At the r2SCAN meta-GGA level, an indium dopant on a tungsten site in TiW₂NbSe₈ (space group P6̄m2, no. 187) (25% In substitution) shows a density of states within about 0.4 eV of the Fermi level of 0.379 states/eV per atom.
According to SevenNet-l3i5 (machine-learned potential), Zr4Ta3Nb4VN4 (space group I4mm) has a bulk modulus of 201 GPa.
According to HSE06 hybrid DFT, a (100)-oriented slab of Ta₆Ru₅Rh (thickness ≈ 12 Å, indexed as {110} in the underlying tetragonal cell, Fe substituted for the outermost Ru) has a net moment of 0.27 μB/atom.
According to r2SCAN+SOC, a neutral native zirconium interstitial in Zr₂AuZn (space group I4/mmm, no. 139) (32-atom supercell) has a density of states within about 0.4 eV of the Fermi level of 0.809 states/eV per atom.